Computed values

crystal  space group  system  method  result
L12 Pt3Zr  -  -  LDA  density of states within about 0.2 eV of the Fermi level 0.162 states/eV per atom; mean Fermi velocity 3.883 10⁵ m/s
ordered Ba0.5Ca0.5Zn0.5Cd0.5  F-43m, no. 216  -  r2SCAN+rVV10  density of states within about 0.2 eV of the Fermi level 0.778 states/eV per atom; mean Fermi velocity 4.342 10⁵ m/s
Al2Os2LaB  P4/mmm, no. 123  -  vdW-DF  density of states within about 0.2 eV of the Fermi level 0.350 states/eV per atom
RhW2  Fd-3m, no. 227  -  rev-vdW-DF2  density of states within about 0.2 eV of the Fermi level 0.710 states/eV per atom
BiPb2Be2Sb3  C2, no. 5  -  HSE06  density of states within about 0.2 eV of the Fermi level 0.059 states/eV per atom
MoNbZr2C3  R3m, no. 160  -  r2SCAN  density of states within about 0.2 eV of the Fermi level 0.464 states/eV per atom
Hf2CN  P4/nmm, no. 129  -  PBEsol  density of states within about 0.2 eV of the Fermi level 0.198 states/eV per atom
Pt2B  P63/mmc, no. 194  strained +1.12% in shear between [0001] and [11-20]  PBEsol  density of states within about 0.2 eV of the Fermi level 0.580 states/eV per atom; energy relative to the unstrained cell -0.023 meV/atom; shear stress -0.024 GPa